Simulation summary

Task: estimate the HSEsol result for the rubidium mercury fluoride RbHgF₂ (P-1, No. 2).
Answer: calculated least direct gap 3.17 eV, density 6.18 g/cm³ and energy above competing phases 57 meV/atom

Q: What does r²SCAN+U give for the iron ruthenium oxide Fe₃RuO₆ (Ia-3, No. 206) (remark: the magnetic order is undecided)?
A: The magnetic moment is 0.00 μB/atom.

Task: estimate the r²SCAN+U+rVV10 result for CrRuSbO₇ (Cmcm, No. 63).
Answer: largest atomic moment 1.96 μB, magnetisation 0.00 T and lead of parallel spins over the best other order -126 meV per magnetic atom

Task: estimate the r2SCAN meta-GGA result for Li₇PS₂ (R-3, No. 148).
Answer: magnetic moment 0.00 μB/atom